First-principles data

According to optB88-vdW//rev-vdW-DF2, the reaction RhCl3* → RhCl2* + Cl* on Rh(211) (remark: the same calculation in rev-vdW-DF2 missed its lab check; it probably has a faster way to split) has a barrier height from the adsorbed reactant to the transition state of 0.06 eV and a transition-state energy referenced to the vapor-phase reactant of -6.06 eV. At the rev-vdW-DF2 level, the reaction Ru(acac)3* → Ru(CH3C(O)CHC(CH2)O)(acac)2* + H* on Ru(0001) precovered with 12.6 Si per nm² (1.59 nm² cell, acac: acetylacetonate) (remark: this method missed its lab check on clean surfaces' barriers; the surface itself rearranges; an adsorbed state may be short-lived; the layer has a lower arrangement that the search missed; the barrier may be far too high, as the path may not begin at the reactant's lowest pose; the layer rearranges into a lower form than its reference; the search may have missed a lower arrangement of the layer; only an estimate, as no saddle converged) shows a barrier height from the adsorbed reactant to the transition state of 0.31 eV. At the RPBE//rev-vdW-DF2 level, the reaction CH3CHO* → CH3CO* + H* on Al/Co-terminated CoAl(110) shows a barrier height from the adsorbed reactant to the transition state of 0.03 eV and a transition-state energy referenced to the vapor-phase reactant of -0.46 eV. According to optB88-vdW//rev-vdW-DF2, the H-transfer step from adsorbed C2H2 to the Mo(321) surface, C2H2* → CHC* + H* (remark: the same calculation in rev-vdW-DF2 missed its lab check) has a barrier height from the adsorbed reactant to the transition state of 0.79 eV and a transition-state energy referenced to the vapor-phase reactant of -2.88 eV. At the optB88-vdW//rev-vdW-DF2 level, the reaction Ti(NH2)I3* → Ti(NH)I3* + H* on N/Ti-terminated TiN(100) (remark: the same calculation in rev-vdW-DF2 missed its lab check) shows a barrier height from the adsorbed reactant to the transition state of 1.34 eV. At the rev-vdW-DF2 level, dissociation of adsorbed cyclo[C(CHC)CHCHCHCH] into cyclo[C(CHC)CCHCHCH]* and H* on Ir(111) (remark: this method missed its lab check) shows a barrier height from the adsorbed reactant to the transition state of 1.11 eV. According to rev-vdW-DF2, the reaction Al(N(CH3)2)(CH3)2* → Al(N(CH3)2)(CH3)* + CH3* on Al/Sc-terminated Al3Sc(111) (remark: this method missed its lab check) has a barrier height from the adsorbed reactant to the transition state of 0.53 eV and a transition-state energy referenced to the vapor-phase reactant of -1.12 eV. According to RPBE//rev-vdW-DF2, the decomposition of adsorbed Al(Me-amd)Cl to adsorbed AlCl and adsorbed Me-amd on RhAl(110) terminated by both Al and Rh (Me-amd: N,N'-dimethylacetamidinate) has a barrier height from the adsorbed reactant to the transition state of 0.56 eV. At the rev-vdW-DF2 level, scission of SiHF* into SiF* and H* on Si-terminated MnP-type RhSi(011) (cell axes ordered b < a < c) (remark: this method missed its lab check) shows a barrier height from the adsorbed reactant to the transition state of 0.41 eV. According to optB88-vdW//rev-vdW-DF2, the reaction Ni(CH3CH(CH2)CH3)(tmeda)Cl* → Ni(tmeda)Cl* + CH3CH(CH2)CH3* on Al/Ni-terminated NiAl(110) (tmeda: tetramethylethylenediamine) (remark: the same calculation in rev-vdW-DF2 missed its lab check) has a barrier height from the adsorbed reactant to the transition state of 1.19 eV. According to optB88-vdW//rev-vdW-DF2, the decomposition of surface-bound Ti(C2H5)I3 to surface-bound TiI3 and C2H5 on aluminum-terminated Al3Ti(110) (remark: the same calculation in rev-vdW-DF2 missed its lab check; the saddle has no imaginary mode on a rigid slab) has a barrier height from the adsorbed reactant to the transition state of 0.37 eV. According to r2SCAN+rVV10//rev-vdW-DF2, Si(CH3)2(CHCH2)(ads) → Si(CH3)2(ads) + CH2CH(ads) on Al-terminated theta-CuAl2(001) (remark: the same calculation in rev-vdW-DF2 missed its lab check) has a barrier height from the adsorbed reactant to the transition state of 0.87 eV. At the RPBE//rev-vdW-DF2 level, the reaction SiH2SiH2* → 2 SiH2* on Mo/Si-terminated tetragonal MoSi2(110) shows a barrier height from the adsorbed reactant to the transition state of 0.51 eV. At the rev-vdW-DF2 level, the reaction tmm* → CH2CCH2* + CH2* on Cu(111) (tmm: trimethylenemethane) (remark: this method missed its lab check; the saddle has no imaginary mode on a rigid slab) shows a barrier height from the adsorbed reactant to the transition state of 2.02 eV. At the RPBE//rev-vdW-DF2 level, SiCl3OH* → SiCl2OH* + Cl* on the Si-terminated tetragonal WSi2(112) surface (remark: the reactant is unbound in this method, so this means little) shows a barrier height from the adsorbed reactant to the transition state of 0.79 eV. According to r2SCAN+rVV10//rev-vdW-DF2, the reaction SiH2Cl2* → SiH2Cl* + Cl* on Si-terminated C54-TiSi2(111) (remark: the same calculation in rev-vdW-DF2 missed its lab check; only an estimate, as no saddle converged) has a barrier height from the adsorbed reactant to the transition state of 0.17 eV and a transition-state energy referenced to the vapor-phase reactant of -0.29 eV. At the optB88-vdW//rev-vdW-DF2 level, the reaction CH3NCHC* → CH2NCHC* + H* on Co/Si-terminated CoSi(100) (remark: the same calculation in rev-vdW-DF2 missed its lab check) shows a barrier height from the adsorbed reactant to the transition state of 1.45 eV. According to rev-vdW-DF2, the reaction Ta((CH3)3CN)(N(CH3)2)(NH)* → Ta((CH3)3CN)(NH)* + N(CH3)2* on N-terminated ε-TaN(10-11) (remark: this method missed its lab check; the saddle has no imaginary mode on a rigid slab; the barrier may be too low, as DFT didn't follow the whole path) has a barrier height from the adsorbed reactant to the transition state of 1.09 eV. At the r2SCAN+rVV10//rev-vdW-DF2 level, the reaction NiCp(NO)* → Ni(cyclo[CCHCHCHCH])(NO)* + H* on Ni-terminated δ-Ni2Si(100) (axes b < a < c) (remark: the same calculation in rev-vdW-DF2 missed its lab check) shows a barrier height from the adsorbed reactant to the transition state of 1.05 eV and a transition-state energy referenced to the vapor-phase reactant of -2.22 eV.